First-principles data

SrPd2Ga5 (Immm, #71), lanthanum-for-strontium substitution (La_{Sr}), site fraction 1/4
functional: DFT (PBEsol)
substitutional energy: -0.64 eV

NbCoAl (I4mm, #107), titanium-for-niobium substitution (Ti_{Nb}), site fraction 1/9
functional: HSE06 hybrid DFT
remark: doubtful: it includes the strain energy of another functional's geometry
substitutional energy: -0.16 eV

Mg2Zn4Se3Te3 (Cm, #8), bismuth-for-tellurium substitution (Bi_{Te}) (next to 4 Zn), site fraction 1/9
functional: r2SCAN meta-GGA
remark: doubtful
substitutional energy: 2.13 eV

ordered Hf0.25Ti0.75N (I4/mmm, #139), carbon-for-nitrogen substitution (C_{N}) (next to 1 Hf and 5 Ti), site fraction 1/16
functional: r2SCAN meta-GGA
substitutional energy: 1.48 eV

Ti2GaC MAX phase (P63/mmc), Pb substituting for Ti, 1 in 16
functional: SOGGA
substitutional energy: 4.89 eV

Ba3W2O9 (R-3c), Na substituting for Ba, 1 in 6
functional: WC
remark: doubtful: it includes the strain energy of another functional's geometry
substitutional energy: 5.57 eV

thortveitite-type scandium disilicate, strontium-for-scandium substitution (Sr_{Sc}), site fraction 1/6
functional: DFT (PBEsol)
substitutional energy: 3.76 eV

CaGe2 (calcium digermanide) (P-3m1, #164), yttrium-for-calcium substitution (Y_{Ca}) (7-fold site), site fraction 1/12
functional: r2SCAN meta-GGA
substitutional energy: 0.28 eV

cubic BaMoO3, potassium-for-barium substitution (K_{Ba}), site fraction 1/8
functional: PET-OMAD-S (machine-learned potential)
substitutional energy: 1.58 eV

RuFeTe4 (P2/m), S substituting for Te (3-fold site), 1 in 16
functional: WC
remark: doubtful: it includes the strain energy of another functional's geometry
substitutional energy: 0.22 eV

RuCo2Ni3Al6 (Pmm2), Ga substituting for Ni (next to 8 Al, 5 Ni and 1 Ru), 1 in 6
functional: DFT (PBEsol)
substitutional energy: 1.63 eV

ordered Mg0.5Hg0.5Se (P21/m, #11), cadmium-for-mercury substitution (Cd_{Hg}), site fraction 1/8
functional: optB86b-vdW
remark: doubtful: it includes the strain energy of another functional's geometry
substitutional energy: -0.61 eV